LDA gives a (010)-oriented surface of TiMoP₂ (space group Imm2, orthorhombic) (4.9 Å thin film) an electron work function of 4.6 eV. vdW-DF2 predicts that a neutral Cl vacancy (next to 1 Cd and 2 Mg) in a sheet of MgCdCl4 (24-atom cell) (remark: doubtful) has an electron work function of 5.1 eV.